Stillinger-Weber (force field) predicts that wurtzite CdSe (P6₃mc) (+4.5% shear strain between [11-20] and [0001]) has an energy difference ΔE with respect to the unstrained lattice of 5.050 meV/atom and a tangential stress of 1.295 GPa.

PET-MAD-S 1.6 (machine-learned potential) predicts that Au1 Cu5 Sn6 (C2/m) (+2.25% shear strain between [001] and [010]) has an energy difference ΔE with respect to the unstrained lattice of 0.683 meV/atom and a tangential stress of 0.488 GPa.